Simulation summary

## Ge3C [P21/m]
PBE results
lowest optical phonon at the zone centre (negative if imaginary): -602.9 cm⁻¹

## tetragonal La2MnFeO6 [P4/mmm]
CHGNet 0.3.0 (machine-learned potential) results
lowest optical phonon at the zone centre (negative if imaginary): -118.0 cm⁻¹

## orthorhombic W2MoSi6 [C222], biaxially strained by -1% in the (001) plane
PBEsol results
lowest optical phonon at the zone centre (negative if imaginary): 156.7 cm⁻¹

## CuAu-ordered Ga2AsSb [P-4m2], +2.4% biaxial strain in the (001) plane, other dimensions held
r²SCAN results
lowest optical phonon at the zone centre (negative if imaginary): 70.73 cm⁻¹